{"compound": "perovskite SrTiO3", "system": "(111) film at +3% biaxial strain, space group Cc, pseudocubic axes a ≤ b ≤ c, single domain at 0 K and fixed strain", "method": "GGA-PBEsol", "remark": "the same calculation in r2SCAN+rVV10 missed its lab check; the cell is polar, so this may be a frozen ferroelectric's response; omits the quantum motion that keeps real SrTiO3 non-polar", "permittivity between fields of ±1 MV/cm (normal to the film)": 61.6, "polarization induced by 1 MV/cm (normal to the film, in the stiffer sense) [μC/cm²]": 5.14, "energy density stored at 1 MV/cm (normal to the film, in the stiffer sense) [J/cm³]": 2.58}
{"compound": "rutile TiO₂", "system": "(110) film at -1% biaxial strain, space group Imma, the ideal rutile cell's axes a ≤ b, single domain at 0 K and fixed strain", "method": "r²SCAN+rVV10 with PBEsol's Born charges and ε∞", "remark": "this method missed its lab check; undoped rutile TiO2 comes out much too soft", "permittivity between fields of ±1 MV/cm (normal to the film)": 240, "polarization induced by 1 MV/cm (normal to the film) [μC/cm²]": 21.14, "energy density stored at 1 MV/cm (normal to the film) [J/cm³]": 8.75}
{"compound": "rutile (101) TiO₂/SnO₂ SL", "system": "1 and 1 cation planes in turn, stress-free, space group Pc, the ideal rutile cell's axes, single domain at 0 K and fixed strain", "method": "r²SCAN+rVV10 with PBEsol's Born charges and ε∞", "remark": "this method missed its lab check; the cell is polar, so this may be a frozen ferroelectric's response; undoped rutile TiO2 comes out much too soft", "permittivity between fields of ±1 MV/cm (normal to the layers)": 22.9, "polarization induced by 1 MV/cm (normal to the layers) [μC/cm²]": 1.94, "energy density stored at 1 MV/cm (normal to the layers) [J/cm³]": 0.97}
{"compound": "SrHfO₃ perovskite", "system": "(110) film at +2% biaxial strain, space group Pnma, pseudocubic axes a ≤ b, single domain at 0 K and fixed strain", "method": "GGA-PBEsol", "remark": "not checked against measurements", "permittivity between fields of ±1 MV/cm (normal to the film)": 29.2, "polarization induced by 1 MV/cm (normal to the film) [μC/cm²]": 2.50, "energy density stored at 1 MV/cm (normal to the film) [J/cm³]": 1.25}
{"compound": "rutile (001) TiO₂/SiO₂ SL", "system": "2 and 1 cation planes in turn, stress-free, space group P21/c, the ideal rutile cell's axes a ≤ b, single domain at 0 K and fixed strain", "method": "GGA-PBEsol", "remark": "the same calculation in r2SCAN+rVV10 missed its lab check; undoped rutile TiO2 comes out much too soft", "permittivity between fields of ±1 MV/cm (normal to the layers)": 52.3, "polarization induced by 1 MV/cm (normal to the layers) [μC/cm²]": 4.54, "energy density stored at 1 MV/cm (normal to the layers) [J/cm³]": 2.26}
{"compound": "Ruddlesden-Popper Ba3Hf2O7", "system": "(001) film at 0% biaxial strain, space group I4/mmm, the ideal Ruddlesden-Popper cell's axes a ≤ b, single domain at 0 K and fixed strain", "method": "r²SCAN+rVV10 with PBEsol's Born charges and ε∞", "remark": "not checked against measurements", "permittivity between fields of ±1 MV/cm (normal to the film)": 20.7, "polarization induced by 1 MV/cm (normal to the film) [μC/cm²]": 1.75, "energy density stored at 1 MV/cm (normal to the film) [J/cm³]": 0.87}
{"compound": "rutile TiO₂", "system": "(101) film clamped to the lattice of IrO2, space group P21/c, the ideal rutile cell's axes, single domain at 0 K and fixed strain", "method": "GGA-PBEsol", "remark": "the same calculation in r2SCAN+rVV10 missed its lab check; undoped rutile TiO2 comes out much too soft", "permittivity between fields of ±1 MV/cm (normal to the film)": 327, "polarization induced by 1 MV/cm (normal to the film) [μC/cm²]": 28.86, "energy density stored at 1 MV/cm (normal to the film) [J/cm³]": 10.56}
{"compound": "rutile TiO2 with 4 Al for Ti and 2 O vacancies in 16 formula units", "system": "lowest arrangement found, stress-free, space group C2/m, the ideal rutile cell's axes a ≤ b, single domain at 0 K and fixed strain", "method": "r²SCAN+rVV10 with PBEsol's Born charges and ε∞", "remark": "this method missed its lab check; undoped rutile TiO2 comes out much too soft", "permittivity between fields of ±1 MV/cm (along c)": 45.5, "polarization induced by 1 MV/cm (along c) [μC/cm²]": 3.94, "energy density stored at 1 MV/cm (along c) [J/cm³]": 1.96}
{"compound": "perovskite SrHfO₃ with 4 Sr replaced by Ca in a supercell of 8 formula units", "system": "one quasi-random cell, stress-free, space group Pm, pseudocubic axes a ≤ b ≤ c, single domain at 0 K and fixed strain", "method": "GGA-PBEsol", "remark": "not checked against measurements; the perovskite cell's tilts and polarity may come from its cation order; the cell is polar, so this may be a frozen ferroelectric's response", "permittivity between fields of ±1 MV/cm (along a)": 36.8, "polarization induced by 1 MV/cm (along a) [μC/cm²]": 3.17, "energy density stored at 1 MV/cm (along a) [J/cm³]": 1.58}
{"compound": "16-formula-unit anatase TiO₂ cell containing 1 substitutional La_Ti and 1 interstitial H_i", "system": "lowest arrangement found, stress-free, space group Pm, the ideal anatase cell's axes a ≤ b, single domain at 0 K and fixed strain", "method": "LDA", "remark": "the same calculation in r2SCAN+rVV10 missed its lab check", "permittivity between fields of ±1 MV/cm (along b)": 46.2, "polarization induced by 1 MV/cm (along b) [μC/cm²]": 4.00, "energy density stored at 1 MV/cm (along b) [J/cm³]": 1.99}
{"compound": "RP-structured Ca₄Ti₃O₁₀", "system": "stress-free, space group P21/c, the ideal Ruddlesden-Popper cell's axes a ≤ b, single domain at 0 K and fixed strain", "method": "LDA", "remark": "the same calculation in r2SCAN+rVV10 missed its lab check; the Ruddlesden-Popper cell can't hold tilts that may lower it", "permittivity between fields of ±1 MV/cm (along b)": 95.5, "polarization induced by 1 MV/cm (along b) [μC/cm²]": 8.37, "energy density stored at 1 MV/cm (along b) [J/cm³]": 3.96}
{"compound": "RP-structured Sr₅Ti₄O₁₃", "system": "(001) film at +0.5% biaxial strain, space group Ccc2, the ideal Ruddlesden-Popper cell's axes a ≤ b, single domain at 0 K and fixed strain", "method": "r²SCAN+rVV10 with PBEsol's Born charges and ε∞", "remark": "this method missed its lab check; functionals disagree on whether it's polar; the cell is polar, so this may be a frozen ferroelectric's response; its symmetry isn't settled", "permittivity between fields of ±1 MV/cm (normal to the film)": 45.0, "polarization induced by 1 MV/cm (normal to the film) [μC/cm²]": 3.89, "energy density stored at 1 MV/cm (normal to the film) [J/cm³]": 1.95}
{"compound": "perovskite SrTiO₃ with 1 Y and 1 Nb both substituting for Ti per 4 formula units", "system": "lowest arrangement found, stress-free, space group P1, pseudocubic axes a ≤ b ≤ c, single domain at 0 K and fixed strain", "method": "r²SCAN+rVV10 with PBEsol's Born charges and ε∞", "remark": "this method missed its lab check; the cell is polar, so this may be a frozen ferroelectric's response; omits the quantum motion that keeps real SrTiO3 non-polar", "permittivity between fields of ±1 MV/cm (along c)": 46.2, "polarization induced by 1 MV/cm (along c, in the stiffer sense) [μC/cm²]": 3.50, "energy density stored at 1 MV/cm (along c, in the stiffer sense) [J/cm³]": 1.70, "polarization induced by 1 MV/cm (along c, in the softer sense) [μC/cm²]": 4.50, "energy density stored at 1 MV/cm (along c, in the softer sense) [J/cm³]": 2.41}
{"compound": "rutile TiO₂", "system": "(110) film strained 25% of the way to the lattice of WO2, space group Imma, the ideal rutile cell's axes a ≤ b, single domain at 0 K and fixed strain", "method": "GGA-PBEsol", "remark": "the same calculation in r2SCAN+rVV10 missed its lab check; undoped rutile TiO2 comes out much too soft", "permittivity between fields of ±1 MV/cm (normal to the film)": 146, "polarization induced by 1 MV/cm (normal to the film) [μC/cm²]": 12.88, "energy density stored at 1 MV/cm (normal to the film) [J/cm³]": 5.94}
{"compound": "perovskite SrTiO₃ with 4 Sr replaced by Ca in a supercell of 8 formula units", "system": "one quasi-random cell, (001) film at -3% biaxial strain, space group P42mc, pseudocubic axes a ≤ b, single domain at 0 K and fixed strain", "method": "LDA", "remark": "the same calculation in r2SCAN+rVV10 missed its lab check; the perovskite cell's tilts and polarity may come from its cation order; for one orientation of the dopants; the cell is polar, so this may be a frozen ferroelectric's response; omits the quantum motion that keeps real SrTiO3 non-polar", "permittivity between fields of ±1 MV/cm (normal to the film)": 32.8, "polarization induced by 1 MV/cm (normal to the film, in the stiffer sense) [μC/cm²]": 2.66, "energy density stored at 1 MV/cm (normal to the film, in the stiffer sense) [J/cm³]": 1.31}
{"compound": "TiO₂:Al,Ta (rutile, 1 Al_Ti + 1 Ta_Ti in 8 f.u.)", "system": "lowest arrangement found, (110) film at -2% biaxial strain, space group Cm, the ideal rutile cell's axes a ≤ b, single domain at 0 K and fixed strain", "method": "GGA-PBEsol", "remark": "the same calculation in r2SCAN+rVV10 missed its lab check; for one orientation of the dopants; the cell is polar, so this may be a frozen ferroelectric's response; undoped rutile TiO2 comes out much too soft", "permittivity between fields of ±1 MV/cm (normal to the film)": 95.6, "polarization induced by 1 MV/cm (normal to the film, in the stiffer sense) [μC/cm²]": 7.85, "energy density stored at 1 MV/cm (normal to the film, in the stiffer sense) [J/cm³]": 3.89}
{"compound": "NaCl-type MgO with 4 Ca substituted for Mg per 16 formula units", "system": "one quasi-random cell, stress-free, space group P1, pseudocubic axes a ≤ b ≤ c, single domain at 0 K and fixed strain", "method": "GGA-PBEsol", "remark": "not checked against measurements; r2SCAN+rVV10 misses the rise in permittivity seen in real (Be,Mg)O films", "permittivity between fields of ±1 MV/cm (along c)": 16.3, "polarization induced by 1 MV/cm (along c) [μC/cm²]": 1.35, "energy density stored at 1 MV/cm (along c) [J/cm³]": 0.67}
{"compound": "Ba-substituted Ruddlesden-Popper Sr₃Ti₂O₇ (2 Ba on Sr sites per 2 f.u.)", "system": "lowest arrangement found, stress-free, space group I4/mmm, the ideal Ruddlesden-Popper cell's axes a ≤ b, single domain at 0 K and fixed strain", "method": "r²SCAN+rVV10 with PBEsol's Born charges and ε∞", "remark": "this method missed its lab check", "permittivity between fields of ±1 MV/cm (along b)": 144, "polarization induced by 1 MV/cm (along b) [μC/cm²]": 12.67, "energy density stored at 1 MV/cm (along b) [J/cm³]": 4.69}
{"compound": "CaTiO₃ (perovskite, 8 f.u. cell, 1 La in place of Ca, 1 N in place of O)", "system": "lowest arrangement found, stress-free, space group P1, pseudocubic axes a ≤ b ≤ c, single domain at 0 K and fixed strain", "method": "r²SCAN+rVV10 with PBEsol's Born charges and ε∞", "remark": "this method missed its lab check; functionals disagree on how polar it is; the cell is polar, so this may be a frozen ferroelectric's response; r2SCAN+rVV10 overestimates undoped CaTiO3's permittivity", "permittivity between fields of ±1 MV/cm (along c)": 164, "polarization induced by 1 MV/cm (along c, in the stiffer sense) [μC/cm²]": 12.33, "energy density stored at 1 MV/cm (along c, in the stiffer sense) [J/cm³]": 5.02, "polarization induced by 1 MV/cm (along c, in the softer sense) [μC/cm²]": 16.54, "energy density stored at 1 MV/cm (along c, in the softer sense) [J/cm³]": 4.43}
{"compound": "rutile TiO2 with 2 Ga for Ti and 2 interstitial H in 8 formula units", "system": "lowest arrangement found, stress-free, space group P1, the ideal rutile cell's axes a ≤ b, single domain at 0 K and fixed strain", "method": "r²SCAN+rVV10 with PBEsol's Born charges and ε∞", "remark": "this method missed its lab check; undoped rutile TiO2 comes out much too soft", "permittivity between fields of ±1 MV/cm (along c)": 82.9, "polarization induced by 1 MV/cm (along c, in the stiffer sense) [μC/cm²]": 7.09, "energy density stored at 1 MV/cm (along c, in the stiffer sense) [J/cm³]": 3.47, "polarization induced by 1 MV/cm (along c, in the softer sense) [μC/cm²]": 7.41, "energy density stored at 1 MV/cm (along c, in the softer sense) [J/cm³]": 3.69}
{"compound": "rutile TiO2 with 3 Sc for Ti and 1 interstitial Sc in 12 formula units", "system": "lowest arrangement found, stress-free, space group P1, the ideal rutile cell's axes a ≤ b, single domain at 0 K and fixed strain", "method": "r²SCAN+rVV10 with PBEsol's Born charges and ε∞", "remark": "this method missed its lab check; the rutile cell can't hold a distortion that may lower it; undoped rutile TiO2 comes out much too soft", "permittivity between fields of ±1 MV/cm (along c)": 75.8, "polarization induced by 1 MV/cm (along c, in the stiffer sense) [μC/cm²]": 6.28, "energy density stored at 1 MV/cm (along c, in the stiffer sense) [J/cm³]": 3.09, "polarization induced by 1 MV/cm (along c, in the softer sense) [μC/cm²]": 6.96, "energy density stored at 1 MV/cm (along c, in the softer sense) [J/cm³]": 3.54}
{"compound": "rutile-structured TiO₂ with Ti-site Sn substitution (1 in 8 f.u.)", "system": "(110) film at +2% biaxial strain, space group Cm, the ideal rutile cell's axes a ≤ b, single domain at 0 K and fixed strain", "method": "GGA-PBEsol", "remark": "the same calculation in r2SCAN+rVV10 missed its lab check; the cell is polar, so this may be a frozen ferroelectric's response; undoped rutile TiO2 comes out much too soft", "permittivity between fields of ±1 MV/cm (normal to the film)": 95.1, "polarization induced by 1 MV/cm (normal to the film) [μC/cm²]": 8.33, "energy density stored at 1 MV/cm (normal to the film) [J/cm³]": 4.08}
{"compound": "Ruddlesden-Popper Sr₃Ti₂O₇ with 1 Sr replaced by La and 1 Ti replaced by Al per 2 formula units", "system": "lowest arrangement found, stress-free, space group Pm, the ideal Ruddlesden-Popper cell's axes a ≤ b, single domain at 0 K and fixed strain", "method": "GGA-PBEsol", "remark": "the same calculation in r2SCAN+rVV10 missed its lab check; functionals disagree on whether it's polar; seems to include a switch that may be irreversible; the cell is polar, so this may be a frozen ferroelectric's response", "permittivity between fields of ±1 MV/cm (along b)": 79.1, "polarization induced by 1 MV/cm (along b, in the stiffer sense) [μC/cm²]": 5.84, "energy density stored at 1 MV/cm (along b, in the stiffer sense) [J/cm³]": 2.80, "polarization induced by 1 MV/cm (along b, in the softer sense) [μC/cm²]": 8.00, "energy density stored at 1 MV/cm (along b, in the softer sense) [J/cm³]": 2.92}
{"compound": "rutile TiO2 with 1 Al for Ti and 1 Ta for Ti in 8 formula units", "system": "lowest arrangement found, (110) film clamped to the lattice of RuO2, space group Cm, the ideal rutile cell's axes a ≤ b, single domain at 0 K and fixed strain", "method": "r²SCAN+rVV10 with PBEsol's Born charges and ε∞", "remark": "this method missed its lab check; for one orientation of the dopants; seems to include a switch that may be irreversible; the cell is polar, so this may be a frozen ferroelectric's response; undoped rutile TiO2 comes out much too soft", "permittivity between fields of ±1 MV/cm (normal to the film)": 186, "polarization induced by 1 MV/cm (normal to the film, in the stiffer sense) [μC/cm²]": 8.30, "energy density stored at 1 MV/cm (normal to the film, in the stiffer sense) [J/cm³]": 4.22}
{"compound": "perovskite BaTiO3 with 2 interstitial H and 1 Ba vacancy in 8 formula units", "system": "lowest arrangement found, stress-free, space group P1, pseudocubic axes a ≤ b ≤ c, single domain at 0 K and fixed strain", "method": "LDA", "remark": "the same calculation in r2SCAN+rVV10 missed its lab check; seems to include a switch that may be irreversible; the cell is polar, so this may be a frozen ferroelectric's response", "permittivity between fields of ±1 MV/cm (along a)": 129, "polarization induced by 1 MV/cm (along a, in the stiffer sense) [μC/cm²]": 6.98, "energy density stored at 1 MV/cm (along a, in the stiffer sense) [J/cm³]": 3.28, "polarization induced by 1 MV/cm (along a, in the softer sense) [μC/cm²]": 15.74, "energy density stored at 1 MV/cm (along a, in the softer sense) [J/cm³]": 4.43}
{"compound": "TiO₂:B,Ta (rutile, 1 B_Ti + 1 Ta_Ti in 8 f.u.)", "system": "lowest arrangement found, stress-free, space group P1, the ideal rutile cell's axes a ≤ b, single domain at 0 K and fixed strain", "method": "GGA-PBEsol", "remark": "the same calculation in r2SCAN+rVV10 missed its lab check; the field probably drives it into or near another form; the cell is polar, so this may be a frozen ferroelectric's response; undoped rutile TiO2 comes out much too soft", "permittivity between fields of ±1 MV/cm (along b)": 165, "polarization induced by 1 MV/cm (along b, in the stiffer sense) [μC/cm²]": 7.65, "energy density stored at 1 MV/cm (along b, in the stiffer sense) [J/cm³]": 3.69, "polarization induced by 1 MV/cm (along b, in the softer sense) [μC/cm²]": 21.38, "energy density stored at 1 MV/cm (along b, in the softer sense) [J/cm³]": 10.41}
{"compound": "CdTiO₃ perovskite", "system": "stress-free, space group Pna21, pseudocubic axes a ≤ b ≤ c, single domain at 0 K and fixed strain", "method": "r²SCAN+rVV10 with PBEsol's Born charges and ε∞", "remark": "this method missed its lab check; seems to include a switch that may be irreversible; the cell is polar, so this may be a frozen ferroelectric's response", "permittivity between fields of ±1 MV/cm (along b)": 242, "polarization induced by 1 MV/cm (along b) [μC/cm²]": 21.38, "energy density stored at 1 MV/cm (along b) [J/cm³]": 7.31}
{"compound": "V/N co-substituted anatase TiO₂ with 1 V on the Ti sublattice and 1 N on the O sublattice per 8 f.u.", "system": "lowest arrangement found, stress-free, space group Cm, the ideal anatase cell's axes a ≤ b, single domain at 0 K and fixed strain", "method": "LDA", "remark": "the same calculation in r2SCAN+rVV10 missed its lab check", "permittivity between fields of ±1 MV/cm (along b)": 48.4, "polarization induced by 1 MV/cm (along b, in the stiffer sense) [μC/cm²]": 4.14, "energy density stored at 1 MV/cm (along b, in the stiffer sense) [J/cm³]": 2.05, "polarization induced by 1 MV/cm (along b, in the softer sense) [μC/cm²]": 4.25, "energy density stored at 1 MV/cm (along b, in the softer sense) [J/cm³]": 2.12}
{"compound": "PbTiO₃ perovskite", "system": "(001) film at 0% biaxial strain, space group Amm2, pseudocubic axes a ≤ b, single domain at 0 K and fixed strain", "method": "LDA", "remark": "the same calculation in r2SCAN+rVV10 missed its lab check; the cell is polar, so this may be a frozen ferroelectric's response", "permittivity between fields of ±1 MV/cm (normal to the film)": 429, "polarization induced by 1 MV/cm (normal to the film) [μC/cm²]": 37.90, "energy density stored at 1 MV/cm (normal to the film) [J/cm³]": 13.00}
{"compound": "perovskite SrTiO₃ with 4 Sr replaced by Ba in a supercell of 8 formula units", "system": "one quasi-random cell, (001) film clamped to the lattice of LaNiO3, space group P42mc, pseudocubic axes a ≤ b, single domain at 0 K and fixed strain", "method": "GGA-PBEsol", "remark": "the same calculation in r2SCAN+rVV10 missed its lab check; functionals give different forms of the perovskite cell; for one orientation of the dopants; the cell is polar, so this may be a frozen ferroelectric's response; omits the quantum motion that keeps real SrTiO3 non-polar", "permittivity between fields of ±1 MV/cm (normal to the film)": 18.6, "polarization induced by 1 MV/cm (normal to the film, in the stiffer sense) [μC/cm²]": 1.54, "energy density stored at 1 MV/cm (normal to the film, in the stiffer sense) [J/cm³]": 0.77}
{"compound": "TiO₂:Ga,Ta (rutile, 4 Ga_Ti + 4 Ta_Ti in 8 f.u.)", "system": "lowest arrangement found, stress-free, space group P-421m, the ideal rutile cell's axes a ≤ b, single domain at 0 K and fixed strain", "method": "GGA-PBEsol", "remark": "the same calculation in r2SCAN+rVV10 missed its lab check; undoped rutile TiO2 comes out much too soft", "permittivity between fields of ±1 MV/cm (along b)": 36.2, "polarization induced by 1 MV/cm (along b) [μC/cm²]": 3.12, "energy density stored at 1 MV/cm (along b) [J/cm³]": 1.55}
{"compound": "anatase TiO₂:Al (2 Al replacing Ti, 1 O vacancy, 8-formula-unit cell)", "system": "one quasi-random cell, stress-free, space group P-1, the ideal anatase cell's axes a ≤ b, single domain at 0 K and fixed strain", "method": "r²SCAN+rVV10 with PBEsol's Born charges and ε∞", "remark": "this method missed its lab check; the anatase cell is partly reconstructed", "permittivity between fields of ±1 MV/cm (along b)": 21.1, "polarization induced by 1 MV/cm (along b) [μC/cm²]": 1.78, "energy density stored at 1 MV/cm (along b) [J/cm³]": 0.89}